Simulation summary

GaP:Zn ([Zn] = 10^17 cm⁻³, growth temperature 900 °C, anion share 0); VASP (PBEsol with hybrid band edges) (remark: in holes, at the solubility limit); doping limit in cm⁻³ (log10) 18.52
ZnTe with 1% CdTe, doped with 10^17.5 cm⁻³ As, grown at 700 °C with anion share 0.5; our DFT code (r²SCAN) (remark: in holes, at the solubility limit); doping limit in cm⁻³ (log10) 19.78